Calculated properties

With DFT-PBE, we obtain for Ag$_{11}$CuSn$_{4}$ intermetallic (Amm2) ((001) biaxial strain, ε = +1.6%) a volume of 19.2 Å³ per atom.
With DFT (LDA), we obtain for C15 lanthanum dialuminide a volume of 21.4 Å³ per atom.
Calculations on ordered Sn$_{0.5}$Ge$_{0.125}$Si$_{0.375}$ (Pm) (-3% [010] uniaxial strain) with PET-OMAD-S (machine-learned potential) yield a volume of 26.8 Å³ per atom.
With DFT-PBEsol, we obtain for wurtzite GaSb (P63mc) a volume of 28.5 Å³ per atom.